DFT results

crystal	symmetry	system	method	remark	WF [eV]	experimental value
W$_3$Ta$_2$	-	(001) surface slab, ~8 Å slab cut parallel to the {100} planes of the cubic parent structure	DFT-PBEsol	-	4.2	-
In$_2$Mg$_2$Ca$_3$	-	(001) surface slab, around 10 Å in thickness, indices relative to the ordered structure's axes, outermost Ca exchanged for Li	vdW-DF2	-	3.6	-
Cu$_5$Ag(010)	Cmmm, No. 65	film thickness 21.9 Å	DFT-PBEsol	-	4.5	-
RuMn$_4$Nb$_5$(110)	P4/mmm, No. 123	film thickness 4.3 Å	DFT-PBEsol	-	4.4	-
Ta$_2$Zr$_4$C$_5$(110)	C2/m, No. 12	film thickness 9.3 Å	MS0	-	2.6	-
AlNiSc$_2$(110)	P4/mmm, No. 123	film thickness 6.8 Å	HSEsol	-	3.9	-
ZnCa$_4$Ba(110)	P4/mmm, No. 123	film thickness 10.8 Å	DFT-HSE06	-	2.7	-
Ga$_4$PdPtSc$_2$(010)	Amm2, No. 38	film thickness 4.2 Å	DFT-HSE06	-	4.2	-
TaZrHf$_2$S$_8$	C2/m, No. 12	nanosheet, layer count 2	r²SCAN+D3(BJ)	-	5.3	-
PtNi3Cu2Al4	P3m1	(11-20) surface, 8.0 Å film	HISS	-	4.6	-
TiMoSi4	C2/m	(100) surface, 13.5 Å film	DFT-PBEsol	-	4.6	-
Ni$_5$Fe$_4$	-	(100) surface slab, thickness ≈ 11 Å, indexed as {110} in the underlying cubic cell, Co substituted for the outermost Fe	HISS	doubtful: the cells may be in different spin or electronic states, so their differences needn't come from the stated change	4.1	-
VMo3	Immm	(010) surface, 8.7 Å film	N12	-	4.3	-
MoV$_2$Nb$_8$	-	(100) surface slab, around 8 Å in thickness, indices relative to the ordered structure's axes, outermost V exchanged for Ta	DFT-PBEsol	-	3.9	-
Sc2SbTe	P63/mmc	(11-20) surface, 8.2 Å film	DFT-HSE06	-	3.9	-
NiLa$_3$Si$_3$(010)	Imm2, No. 44	film thickness 10.8 Å	DFT-PBEsol	-	3.5	-
AlNiPdRh(110)	F$\bar{4}$3m, No. 216	film thickness 4.2 Å	HSE12s	doubtful	4.6	-
Al$_2$Ga$_3$Y(11$\bar{2}$0)	P$\bar{3}$m1, No. 164	film thickness 4.5 Å	r²SCAN+SOC	-	4.1	-
Co6Pd	I4/mmm	(100) surface, 6.3 Å film	DFT-PBEsol	-	4.5	-
MoMnFeGa	F-43m	(110) surface, 6.1 Å film	DFT-PBEsol	-	4.8	-
titanium monoboride(110)	Pnma, No. 62	film thickness 6.8 Å	DFT-PBEsol	-	3.9	-
Al$_3$NiSc$_3$Si$_2$	-	(10$\bar{1}$0) surface slab, around 11 Å in thickness, indices relative to the ordered structure's axes, outermost Sc exchanged for Y	DFT-r2SCAN	-	2.8	-
MoTi$_2$(001)	I4/mmm, No. 139	film thickness 9.4 Å	DFT (LDA)	-	3.7	-
AgAu(110)	Pmma, No. 51	film thickness 12.2 Å	DFT-HSE06	-	4.5	-
Hf4GaGeC2	P-6m2	(11-20) surface, 8.2 Å film	DFT-r2SCAN	-	3.4	-
Mo2N	Pmmn	(100) surface, 7.2 Å film	DFT-PBEsol	-	4.1	Mo2N (phase not stated): work function 5.33 eV
Zn$_4$Cu$_4$Ca(101)	I4/m, No. 87	film thickness 15.1 Å	HSE03	-	4.1	-
germanium monotelluride	-	neutral Ge on the Te site ($\mathrm{Ge_{Te}}$) in a sheet, 36-atom supercell	DFT-r2SCAN	-	4.6	-
CrPdAs	Pnma	(001) surface, 11.3 Å film	DFT-PBEsol	-	4.5	-
Al$_4$Ga$_2$Ba(110)	Cmmm, No. 65	film thickness 8.6 Å	r²SCAN+D3(BJ)	-	3.9	-
Pd$_3$FeTi$_4$(110)	P4/mmm, No. 123	film thickness 10.0 Å	DFT-PBEsol	-	4.2	-
CuCo$_3$(11$\bar{2}$0)	R$\bar{3}$m, No. 166	film thickness 7.4 Å	DFT-r2SCAN	-	4.5	-